DFT results

* ferroelectric Pca2_1 HfO2(001) film sandwiched between N-terminated TaN(111) electrodes under short-circuit conditions, d = 8 cation planes, B1-phase TaN strained to be commensurate with the film, one domain, abrupt junctions, P referred to the cubic fluorite parent phase: TASK on r²SCAN+rVV10 geometries (remark: the same calculation in HSE06 missed its lab check; an electrode reconstructed) hole Schottky barrier height with polarization pointing toward the interface 1.80 eV
* amorphous Ga-Zn oxide (Ga:Zn = 1:1), O atom (bonded to 2 Ga and 1 Zn; 3.38 Å from the defect) at an O vacancy (charge +2; the missing O was bonded to 1 Ga and 2 Zn; nearest metals Zn at 2.5 Å, Zn at 2.5 Å, Ga at 2.8 Å, Ga at 3.1 Å and Ga at 3.4 Å): HSE06 on r²SCAN geometries (remark: such values missed their lab check; a learned potential made the glass; includes a lasting rearrangement of the glass) ¹⁷O quadrupole coupling C_Q (eQV_zz/h) 4.80 MHz
* orthorhombic Si1 Ti1 (Pnma), vacancy-mediated Os diffusion, on the Ti site, paired with a V_Ti, axes b < c < a: DFT (r2SCAN) osmium Bader net charge in the minimum-energy state -0.97 e, Os magnetic moment in the lowest-energy configuration 0 μ_B, ground-state relaxation volume -7.1 Å3, minimum Os-Si distance in the ground state 2.47 Å
* amorphous InGaZnO4, O atom (bonded to 2 Ga and 2 Zn; 3.35 Å from the defect) at an O vacancy with one H 2.7 Å away (charge -1; as H on metal; the missing O was bonded to 1 In and 3 Zn; the metals nearest to the vacant site are In at 1.4 Å, Zn at 2.2 Å, Zn at 2.4 Å, Zn at 3.0 Å and In at 3.2 Å): LAK on r²SCAN geometries (remark: such values missed their lab check; a learned potential made the glass; metals trap two of the electrons, and in HSE06 such forms are almost never as stable as charge +1; includes a lasting rearrangement of the glass; the sign means little, as η is near 1) ¹⁷O quadrupole coupling C_Q (eQV_zz/h) -4.10 MHz
* monoclinic HfO2 (P21/c), Ta–H complex (Ta_{Hf}–H_{i}), charge -1, spin 1/2, about C1 symmetry, nucleus: Hf with 7 O at 2.06 to 2.23 Å, 3.95 Å from the atom with the most spin: hybrid DFT (HSE06) local spin population from Voronoi analysis 0.004 electrons, d-projected spin magnetization within the atom's PAW sphere 0.003 electrons
* β-Si3N4(0001) with 6.0 Cl and 6.0 NH per nm², etch step (*N)SiCl3 + HCl(g) → *NH + SiCl4(g) (HCl breaking the last Si-N back bond; once the site has reacted with 2 HCl), 1.50 nm² cell: r²SCAN+rVV10 (remark: includes the strain of a crowded layer) change in outward dipole moment per cell from the initial surface to the transition state -0.06 e Å, change in supercell dipole along the outward surface normal, from the pre-reaction surface to the post-reaction surface free of gaseous products 0.19 e Å
* extra O atom at an interstitial site near the amorphous HfO2/amorphous In3GaZn2O8 interface, in amorphous In3GaZn2O8, 4.3 Å from interface 2, coordinated by 2 In and 2 Zn in charge state +2 and by 3 In and 1 Zn in charge state -2: TASK (remark: one site in one model; includes a wider rearrangement of the stack; the defect moves or rebonds away from this site; not converged with the cell's size; the same calculation in HSE06 missed its lab check) effective electron correlation energy, U_eff, of the defect in charge state 0 0.19 eV
* otherwise clean GaN(10-10) surface, reaction N2H4(g) + H* → N2H3* + H2(g) (exchange with a surface group; the molecule's H atom bonds to the surface group's H atom, and the rest of the molecule stays on the surface) at a surface Ga atom, 1.32 nm² simulation cell: ωB97M-V//r²SCAN+rVV10 (remark: not checked against measurements) reaction energy from separated reactants to separated products -0.46 eV, reaction energy at the most stable site found, from separated reactants to separated products -1.16 eV, pre-desorption reaction energy, from separated reactants to adsorbed products -0.67 eV, energy required to desorb the gaseous product 0.21 eV